Simulation summary

Within transition-state theory on rev-vdW-DF2//r²SCAN+rVV10, the reaction AlMe2(OiPr) → AlMe2* + OiPr* (AlMe2(OiPr) = isopropoxodimethylaluminium) on clean Mo(110) (at a gas pressure of 10 Pa, in a 1.12 nm² simulation cell) (remark: this method missed its lab check on sticking probabilities; a lower path may exist; other bonds change too; the product can fall back, so it assumes a further step that takes 1 s; with estimated vibrations) is found to have a log10 of the net rate per site in s⁻¹, ignoring competing reactions (150 °C) of 0.1, a log10 of the net rate per site in s⁻¹, ignoring competing reactions (250 °C) of 0.0, a log10 of the net rate per site in s⁻¹, ignoring competing reactions (350 °C) of 0.0 and a log10 of the net rate per site in s⁻¹, ignoring competing reactions (450 °C) of 0.0. The reaction O-H* + HfI4 → O-HfI3* + HI on hydroxylated ZrO2(-111) in the monoclinic phase, with 4.5 bridging OH/nm² (at a gas pressure of 10 Pa, in a 1.33 nm² simulation cell) was studied in transition-state theory on r²SCAN+rVV10 (remark: this method missed its lab check on sticking probabilities; a lower path may exist; includes a rearrangement of the surface; other bonds change too), where its log10 of the net rate per site in s⁻¹, ignoring competing reactions (150 °C) equals -2.4, its log10 of the net rate per site in s⁻¹, ignoring competing reactions (250 °C) equals 1.0, its log10 of the net rate per site in s⁻¹, ignoring competing reactions (350 °C) equals 3.2 and its log10 of the net rate per site in s⁻¹, ignoring competing reactions (450 °C) equals 3.8. The reaction C2H5S* + H2O → EtSH + OH* at a full inhibitor layer of ethanethiol (bound by EtSH → C2H5S* + ½ H2; 6.3 per nm²) on clean Ru(0001) (at a gas pressure of 10 Pa, in a 1.57 nm² simulation cell) was studied in transition-state theory on r²SCAN+rVV10 (remark: this method missed its lab check on layers' densities and losses; no saddle was found; the loss may only thin the layer), where its log10 of the net rate per site in s⁻¹, ignoring competing reactions (150 °C) equals -7.7, its log10 of the net rate per site in s⁻¹, ignoring competing reactions (250 °C) equals -6.0, its log10 of the net rate per site in s⁻¹, ignoring competing reactions (350 °C) equals -4.8 and its log10 of the net rate per site in s⁻¹, ignoring competing reactions (450 °C) equals -3.9. The reaction Hf(NMe2)4 → Hf(NMe2)3* + NMe2* (Hf(NMe2)4 = tetrakis(dimethylamido)hafnium) at a full inhibitor layer of butanethiol (bound by BuSH → C4H9* + S* + ½ H2; 2.7 per nm²) on bare W(110) (1.48 nm² cell, gas at 10 Pa) was studied in transition-state theory on rev-vdW-DF2//r²SCAN+rVV10 (remark: not checked against measurements; the inhibitors move aside, over an unknown barrier; with estimated vibrations), where its log10 of the net rate per site in s⁻¹, ignoring competing reactions (150 °C) equals -17.7, its log10 of the net rate per site in s⁻¹, ignoring competing reactions (250 °C) equals -15.8 and its log10 of the net rate per site in s⁻¹, ignoring competing reactions (350 °C) equals -15.8.